Computed values

At the rev-vdW-DF2 level, MoO3-II (P21/m) (+3% shear strain between [100] and [010]) shows a strong optical absorption onset E_onset at 10 μm⁻¹ of 2.898 eV, a 589 nm reflectivity of 23.42 %, an index of refraction at 589 nm of 2.875, an optical extinction coefficient at a wavelength of 589 nm of 0.000, an index of refraction at 193 nm of 1.834 and an optical extinction coefficient at a wavelength of 193 nm of 0.955. As measured, unstrained MoO3 (Pnma) has a refractive index of 2.3.